DFT results

HSE06 predicts that C on O's site with added F near the interface of amorphous SiO2 on amorphous InGaZnO4 (model 2) (3.7 Å into the amorphous InGaZnO4 from interface 1) (remark: one site in one model; includes a wider rearrangement of the stack; an unsure charge correction; not checked against measurements) has a binding energy (positive if bound) relative to interstitial F 7.0 Å into the amorphous InGaZnO4 (Fermi level at the VBM of amorphous InGaZnO4) of 1.68 eV, a binding energy (positive if bound) relative to interstitial F 7.0 Å into the amorphous InGaZnO4 (Fermi level at mid-gap of amorphous InGaZnO4) of 1.68 eV and a binding energy (positive if bound) relative to interstitial F 7.0 Å into the amorphous InGaZnO4 (Fermi level at the CBM of amorphous InGaZnO4) of 1.68 eV.